We ran r2SCAN+U+rVV10 on VSe2O6 (space group P4cc) and found that its heat of formation is -1.38 eV atom⁻¹.
When SiAs₉ (space group C2/m) is calculated with DD-r2SCANH with spin-orbit coupling, the lowest direct band-to-band transition energy minus band gap in DD-r2SCANH is 0.05 eV.
When FePdGa₃ (space group P3m1) is calculated with r²SCAN, the volumetric mass density is 7.99 g/cm^3, the decomposition energy (negative if stable) is 80 meV/atom, the cohesive energy per atom is 3.70 eV atom⁻¹ and the density of states at the Fermi level is 0.36 per eV per atom.
We ran r²SCAN on MoAl2 (space group Immm) and found that its cell volume per atom is 15.1 Å3/atom.
When MnAu (space group P4/mmm) is calculated with r²SCAN, the volumetric mass density is 12.72 g/cm^3, the cohesive energy per atom is 3.67 eV atom⁻¹ and the density of states at the Fermi level is 0.342 per eV per atom.
When B₄₆C₁₃ (space group P1) is calculated with r²SCAN, the calculated band gap E_g is 3.29 eV.
We ran r2SCAN+rVV10 on TeSO (space group P2₁) and found that its volumetric mass density is 4.15 g/cm^3, its decomposition energy (negative if stable) is 89 meV/atom, its cohesive energy per atom is 3.32 eV atom⁻¹ and its density of states at the Fermi level is 0.04 per eV per atom.
We ran r2SCAN+rVV10 on Ni2SiTe4 (space group I4/mmm) and found that its volumetric mass density is 6.66 g/cm^3, its decomposition energy (negative if stable) is 213 meV/atom, its cohesive energy per atom is 3.55 eV atom⁻¹ and its density of states at the Fermi level is 0.46 per eV per atom.
We ran r2SCAN+rVV10 on Pd₅Hg₃Cd₅S₃ (space group Pmmm) and found that its net magnetic moment μ is 0.00 Bohr magnetons per atom.
When Cu2NiWS6 (space group P21) is calculated with r2SCAN+rVV10, the volumetric mass density is 4.67 g/cm^3, the decomposition energy (negative if stable) is 151 meV/atom, the cohesive energy per atom is 4.38 eV atom⁻¹ and the density of states at the Fermi level is 0.26 per eV per atom.
When SrTaSO₇ (space group P-1) is calculated with r²SCAN, the cell volume per atom is 14.5 Å3/atom.
When Al₂SiO₅ (space group C2/c) is calculated with r²SCAN, the net magnetic moment μ is 0.00 Bohr magnetons per atom.
When BaMnSbSe₄ (space group P2₁/c) is calculated with r²SCAN, the cell volume per atom is 27.8 Å3/atom.
We ran r²SCAN on Rb2K4NaMg8Ga8NH2O2F48 (space group P1) and found that its calculated E_g (direct) is 2.02 eV.
When Ag2Se (space group I4/m) is calculated with r²SCAN, the shear modulus is 5 GPa and the elastic modulus is 13 GPa.
When pyrochlore Y₂V₂O₇ is calculated with r2SCAN+U, the shear modulus is 97 GPa and the elastic modulus is 253 GPa.